DFT results

| Compound | Space group | System | Method | Remark | Result |
|---|---|---|---|---|---|
| Pb3Sn2SSe4 | R3m | -4.5% biaxial strain in the (0001) plane | GAM | - | volume 31.8 Å^3/atom |
| GaB3N4 | Imm2, #44 | - | GFN1-xTB (tight binding) | doubtful: it relaxed to a cell whose proportions differ from the given one's by over 8%; without LO-TO splitting | highest Γ-point phonon frequency 1467 1/cm |